Calculated properties

| crystal | symmetry | case | theory | CQ(⁶⁹Ga) [MHz] | N↑ − N↓ in the atom's Voronoi cell [electrons] |
|---|---|---|---|---|---|
| wurtzite GaN | P63mc | Nb on Ga's site, charge +1, spin 1/2, about C1 symmetry, nucleus: Ga with 4 N at 1.94 to 1.97 Å, 3.29 Å from the atom with the most spin | DD-PBE0 on HSE06 geometries | 8.93 | 0.011 |